{"formula": "decomposition of HCOOH* to HCOO* + H* on the (10-15) surface of ruthenium precovered with ethylbenzene at 1.8 molecules per square nanometer", "case": "1.69 nm² cell, PhEt: ethylbenzene", "xc": "harmonic transition-state theory on optB88-vdW//rev-vdW-DF2", "remark": "the same calculation in rev-vdW-DF2 missed its lab check on clean surfaces' barriers; an adsorbed state may be short-lived", "log10(k_f/s⁻¹) at 200 °C": 8.5, "log10(k_f/s⁻¹) at 300 °C": 9.3, "log10(k_f/s⁻¹) at 400 °C": 9.8}
{"formula": "reaction Si(CH3)2* → SiCH3* + CH3* on Al/Cu-terminated θ-CuAl2(101)", "xc": "harmonic transition-state theory on r2SCAN+rVV10//rev-vdW-DF2", "remark": "the same calculation in rev-vdW-DF2 missed its lab check on barriers", "log10(k_f/s⁻¹) at 200 °C": -0.9, "log10(k_f/s⁻¹) at 300 °C": 1.4, "log10(k_f/s⁻¹) at 400 °C": 2.9, "300 °C reverse rate constant per site at unit coverages, log10(k/s⁻¹)": 2.1}
{"formula": "reaction chd* → cyclo[CH2CHCHCHCHCH]* + H* on Mo(110) precovered with 2.3 acac per nm²", "case": "1.75 nm² cell, acac: acetylacetonate, chd: 1,3-cyclohexadiene", "xc": "harmonic transition-state theory on optB88-vdW//rev-vdW-DF2", "remark": "the same calculation in rev-vdW-DF2 missed its lab check on clean surfaces' barriers; the layer has a lower arrangement that the search missed; may be too fast, as any rise to the separated fragments isn't counted", "log10(k_f/s⁻¹) at 200 °C": 11.2, "log10(k_f/s⁻¹) at 300 °C": 11.6, "log10(k_f/s⁻¹) at 400 °C": 11.8}
{"formula": "the reaction Mo(N(CH3)2)* + H* → Mo* + HN(CH3)2* on Mo/Si-terminated tetragonal MoSi2(110)", "xc": "harmonic transition-state theory on RPBE//rev-vdW-DF2", "remark": "the saddle is only one stage's, and another may be higher; DFT didn't follow the whole path", "log10 of the forward rate constant in s⁻¹ at 200 °C, per site at unit coverages": -0.4, "log10 of the forward rate constant in s⁻¹ at 300 °C, per site at unit coverages": 1.8, "log10 of the forward rate constant in s⁻¹ at 400 °C, per site at unit coverages": 3.3, "300 °C reverse rate constant per site at unit coverages, log10(k/s⁻¹)": 9.0}
{"formula": "dissociation of adsorbed H2 into 2 adsorbed H on Ir(211) precovered with 2.2 hexafluoroacetylacetonate per nm²", "case": "1.82 nm² cell, hfac: hexafluoroacetylacetonate", "xc": "harmonic transition-state theory on RPBE//rev-vdW-DF2", "remark": "it may split as it lands; the saddle is mainly another motion than the bond's breaking", "log10(k_f/s⁻¹) at 200 °C": 11.2, "log10(k_f/s⁻¹) at 300 °C": 11.5, "log10(k_f/s⁻¹) at 400 °C": 11.8}
{"formula": "reaction Al(CH3CH(CH2)CH3)(dmap)* → Al(dmap)* + CH3CH(CH2)CH3* on Al/Cu-terminated η2-CuAl(001) (axes b < c < a)", "case": "dmap: 1-dimethylamino-2-propoxide", "xc": "harmonic transition-state theory on RPBE//rev-vdW-DF2", "log10(k_f/s⁻¹) at 200 °C": 4.8, "log10(k_f/s⁻¹) at 300 °C": 6.2, "log10(k_f/s⁻¹) at 400 °C": 7.3, "300 °C reverse rate constant per site at unit coverages, log10(k/s⁻¹)": 4.1}
{"formula": "surface dissociation step Hf(NH)Br3* + * → HfNBr3* + H* on Hf/N-terminated HfN(100)", "xc": "harmonic transition-state theory on r2SCAN+rVV10//rev-vdW-DF2", "remark": "the same calculation in rev-vdW-DF2 missed its lab check on barriers", "log10(k_f/s⁻¹) at 200 °C": -5.2, "log10(k_f/s⁻¹) at 300 °C": -2.0, "log10(k_f/s⁻¹) at 400 °C": 0.2, "300 °C reverse rate constant per site at unit coverages, log10(k/s⁻¹)": -1.6}
{"formula": "reaction tmm* → CH2CCH2* + CH2* on Al-terminated NiAl(100)", "case": "tmm: trimethylenemethane", "xc": "harmonic transition-state theory on r2SCAN+rVV10//rev-vdW-DF2", "remark": "the same calculation in rev-vdW-DF2 missed its lab check on barriers", "log10(k_f/s⁻¹) at 200 °C": -9.0, "log10(k_f/s⁻¹) at 300 °C": -5.1, "log10(k_f/s⁻¹) at 400 °C": -2.3, "300 °C reverse rate constant per site at unit coverages, log10(k/s⁻¹)": -4.0}
{"formula": "SiHCl3* ⟶ SiHCl2* + Cl* on a 7.6 nm⁻² Si-precovered, Si-terminated IrSi(011) surface (b < a < c)", "case": "periodic surface cell of 1.57 square nanometres", "xc": "harmonic transition-state theory on optB88-vdW//rev-vdW-DF2", "remark": "the same calculation in rev-vdW-DF2 missed its lab check on clean surfaces' barriers; the saddle is mainly another motion than the bond's breaking", "log10(k_f/s⁻¹) at 200 °C": 7.9, "log10(k_f/s⁻¹) at 300 °C": 8.7, "log10(k_f/s⁻¹) at 400 °C": 9.2, "log₁₀ of the surface reaction probability per collision from the gas phase at 300 °C": -2.8}
{"formula": "reaction Ti(N(CH3)2)2Cl2* → Ti(N(CH3)2)2Cl* + Cl* on Al-terminated Al3Ti(110) precovered with 17.1 Al per nm²", "case": "periodic surface cell of 1.4 square nanometres", "xc": "harmonic transition-state theory on optB88-vdW//rev-vdW-DF2", "remark": "the same calculation in rev-vdW-DF2 missed its lab check on clean surfaces' barriers; may be too fast, as any rise to the separated fragments isn't counted", "log10(k_f/s⁻¹) at 200 °C": 10.1, "log10(k_f/s⁻¹) at 300 °C": 10.7, "log10(k_f/s⁻¹) at 400 °C": 11.1, "log₁₀ of the surface reaction probability per collision from the gas phase at 300 °C": -0.2}
{"formula": "the reaction Co(Me-amd)2* → Co(CH3NC(CH3)NCH2)(Me-amd)* + H* on Co/Si-terminated CoSi(100) precovered with 2.6 Me-amd per nm²", "case": "1.56 nm² cell, Me-amd: N,N'-dimethylacetamidinate", "xc": "harmonic transition-state theory on r2SCAN+rVV10//rev-vdW-DF2", "remark": "the same calculation in rev-vdW-DF2 missed its lab check on clean surfaces' barriers; the surface itself rearranges; the energy of spin polarization is rev-vdW-DF2's; the layer rearranges into a higher form than its reference, and a lower one may exist; the slab's lower magnetic state isn't used; may be too fast, as any rise to the separated fragments isn't counted; may be bound too weakly, as this method favours another spin", "log10(k_f/s⁻¹) at 200 °C": 9.2, "log10(k_f/s⁻¹) at 300 °C": 10.1, "log10(k_f/s⁻¹) at 400 °C": 10.8}
{"formula": "surface dissociation step SiH2I2* + * → SiH2I* + I* on Co/Si-terminated CoSi2(110)", "xc": "harmonic transition-state theory on optB88-vdW//rev-vdW-DF2", "remark": "the same calculation in rev-vdW-DF2 missed its lab check on barriers; it probably has a faster way to split", "log10(k_f/s⁻¹) at 200 °C": 9.6, "log10(k_f/s⁻¹) at 300 °C": 10.2, "log10(k_f/s⁻¹) at 400 °C": 10.5, "300 °C reverse rate constant per site at unit coverages, log10(k/s⁻¹)": 0.9, "log₁₀ of the surface reaction probability per collision from the gas phase at 300 °C": 0.0}
{"formula": "reaction Rh(C2H4)(Cp)* → Rh(C2H4)* + (Cp)* on Rh(111)", "xc": "harmonic transition-state theory on optB88-vdW//rev-vdW-DF2", "remark": "the same calculation in rev-vdW-DF2 missed its lab check on barriers; an adsorbate's ring lies on the surface, and has nearly left its metal; DFT didn't follow the whole path", "log10(k_f/s⁻¹) at 200 °C": 11.7, "log10(k_f/s⁻¹) at 300 °C": 11.9, "log10(k_f/s⁻¹) at 400 °C": 12.1}
{"formula": "reaction RuCp2* → Ru(Cp)* + (Cp)* on Al-terminated RuAl(100) precovered with 22.3 Ru per nm²", "case": "periodic surface cell of 1.61 square nanometres", "xc": "harmonic transition-state theory on optB88-vdW//rev-vdW-DF2", "remark": "the same calculation in rev-vdW-DF2 missed its lab check on clean surfaces' barriers; an adsorbate's ring lies on the surface, and has nearly left its metal; it may split as it lands; the program warned about an electronic state; the search may have missed a lower arrangement of the layer; may be too fast, as any rise to the separated fragments isn't counted", "log10(k_f/s⁻¹) at 200 °C": 12.0, "log10(k_f/s⁻¹) at 300 °C": 12.1, "log10(k_f/s⁻¹) at 400 °C": 12.2}
{"formula": "surface reaction NiCl2_ads → NiCl_ads + Cl_ads on single-crystal Ni(111)", "xc": "harmonic transition-state theory on RPBE//rev-vdW-DF2", "log10(k_f/s⁻¹) at 200 °C": 9.4, "log10(k_f/s⁻¹) at 300 °C": 10.0, "log10(k_f/s⁻¹) at 400 °C": 10.4, "300 °C reverse rate constant per site at unit coverages, log10(k/s⁻¹)": 11.2, "log₁₀ of the surface reaction probability per collision from the gas phase at 300 °C": 0.0}
{"formula": "reaction SiH4* → SiH3* + H* on Ni-terminated δ-Ni2Si(100) (axes b < a < c) precovered with 2.9 PF3 per nm²", "case": "periodic surface cell of 1.05 square nanometres", "xc": "harmonic transition-state theory on optB88-vdW//rev-vdW-DF2", "remark": "the same calculation in rev-vdW-DF2 missed its lab check on clean surfaces' barriers", "log10(k_f/s⁻¹) at 200 °C": 13.0, "log10(k_f/s⁻¹) at 300 °C": 13.0, "log10(k_f/s⁻¹) at 400 °C": 13.0, "common logarithm of the reaction probability per surface collision from the gas phase at 300 °C, layer blocking not included": 0.0}
{"formula": "CH3CH2CH2N(CH3)CH3* → CH3CHCH2N(CH3)CH3* + H* on the Ni/Si-terminated NiSi(010) surface (lattice parameters b < a < c)", "xc": "harmonic transition-state theory on rev-vdW-DF2", "remark": "this method missed its lab check on barriers", "log10(k_f/s⁻¹) at 200 °C": 3.5, "log10(k_f/s⁻¹) at 300 °C": 5.0, "log10(k_f/s⁻¹) at 400 °C": 6.1, "300 °C reverse rate constant per site at unit coverages, log10(k/s⁻¹)": -0.4, "log₁₀ of the surface reaction probability per collision from the gas phase at 300 °C": -2.5}
{"formula": "Al–I bond cleavage in surface-bound Al(N(CH3)2)3I, giving adsorbed Al(N(CH3)2)3 and adsorbed I, on Al-terminated D023 ZrAl3(110)", "xc": "harmonic transition-state theory on optB88-vdW//rev-vdW-DF2", "remark": "the same calculation in rev-vdW-DF2 missed its lab check on barriers", "log10(k_f/s⁻¹) at 200 °C": 6.2, "log10(k_f/s⁻¹) at 300 °C": 7.4, "log10(k_f/s⁻¹) at 400 °C": 8.1, "300 °C reverse rate constant per site at unit coverages, log10(k/s⁻¹)": 2.1}
{"formula": "reaction Al(CH3CH(CH2)CH3)2(iPr-amd)* → Al(CH3CH(CH2)CH3)(iPr-amd)* + CH3CH(CH2)CH3* on Al-terminated Ni2Al3(10-11)", "case": "iPr-amd: N,N'-diisopropylacetamidinate", "xc": "harmonic transition-state theory on RPBE//rev-vdW-DF2", "remark": "the reactant is unbound in this method, so this means little", "log10(k_f/s⁻¹) at 200 °C": 5.2, "log10(k_f/s⁻¹) at 300 °C": 6.6, "log10(k_f/s⁻¹) at 400 °C": 7.5}
{"formula": "surface decomposition of CHCHCHCHC* to CCHCHCHC* + H* on the Si termination of Mo5Si3(110)", "xc": "harmonic transition-state theory on RPBE//rev-vdW-DF2", "log10(k_f/s⁻¹) at 200 °C": 9.5, "log10(k_f/s⁻¹) at 300 °C": 10.3, "log10(k_f/s⁻¹) at 400 °C": 10.9, "300 °C reverse rate constant per site at unit coverages, log10(k/s⁻¹)": 8.4}
{"formula": "reaction Si(CH3)2(OC(CF3)(CHC(CF3)(O)))* → hfac* + Si(CH3)2* on Cu(111)", "case": "hfac: hexafluoroacetylacetonate", "xc": "harmonic transition-state theory on optB88-vdW//rev-vdW-DF2", "remark": "the same calculation in rev-vdW-DF2 missed its lab check on barriers", "log10(k_f/s⁻¹) at 200 °C": 8.4, "log10(k_f/s⁻¹) at 300 °C": 9.7, "log10(k_f/s⁻¹) at 400 °C": 10.6, "300 °C reverse rate constant per site at unit coverages, log10(k/s⁻¹)": 13.1}
{"formula": "surface dissociation step SiHF2* + * → SiF2* + H* on Si/Ti-terminated Ti5Si3(0001)", "xc": "harmonic transition-state theory on RPBE//rev-vdW-DF2", "remark": "the program warned about an electronic state", "log10(k_f/s⁻¹) at 200 °C": 6.7, "log10(k_f/s⁻¹) at 300 °C": 7.8, "log10(k_f/s⁻¹) at 400 °C": 8.6, "300 °C reverse rate constant per site at unit coverages, log10(k/s⁻¹)": 2.7}
{"formula": "the reaction SiCl4* → SiCl3* + Cl* on Si-terminated C54-TiSi2(111) precovered with 1.7 C6H6 per nm²", "case": "1.82 nm² cell", "xc": "harmonic transition-state theory on r2SCAN+rVV10//rev-vdW-DF2", "remark": "the same calculation in rev-vdW-DF2 missed its lab check on clean surfaces' barriers; may be too fast, as any rise to the separated fragments isn't counted", "log10(k_f/s⁻¹) at 200 °C": 5.7, "log10(k_f/s⁻¹) at 300 °C": 6.9, "log10(k_f/s⁻¹) at 400 °C": 7.7, "common logarithm of the reaction probability per surface collision from the gas phase at 300 °C, layer blocking not included": -5.0}
{"formula": "reaction Hf(cyclo[CCHCHCHCH])(N(CH3)2)3* → Hf(N(CH3)2)3* + cyclo[CCHCHCHCH]* on Si-terminated HfSi(210) (axes b < c < a)", "xc": "harmonic transition-state theory on rev-vdW-DF2", "remark": "this method missed its lab check on barriers; an adsorbate's ring lies on the surface, and has nearly left its metal", "log10(k_f/s⁻¹) at 200 °C": 2.2, "log10(k_f/s⁻¹) at 300 °C": 3.8, "log10(k_f/s⁻¹) at 400 °C": 5.0}